Simulation summary

* single Re atom on suspended graphene with a one-ring pore (six C atoms removed) and O substituted at its 6 rim sites: RPBE on r2SCAN+rVV10 geometries (remark: not checked against measurements; a lower state that displaces an atom of the sheet isn't counted) ΔE‡ for passage through the sheet from the most stable site 2.30 eV
* one W atom on free-standing monolayer 1H-WSe2 with a vacancy of one W and three of its Se neighbours (cut from the upper face): rev-vdW-DF2 on r2SCAN+rVV10 geometries (remark: not checked against measurements; leaving the opening costs more) ΔE‡ for passage through the sheet from the most stable site 1.47 eV
* Ni (single atom) / free-standing pristine 1L InSe: rev-vdW-DF2 on r2SCAN+rVV10 geometries (remark: not checked against measurements) ΔE‡ for passage through the sheet from the most stable site 1.31 eV
* isolated V atom on a suspended pristine 1H-MoSe2 monolayer: RPBE on r2SCAN+rVV10 geometries (remark: not checked against measurements; the top is a crossing of two electronic states; assumes that the spin changes freely) ΔE‡ for passage through the sheet from the most stable site 1.25 eV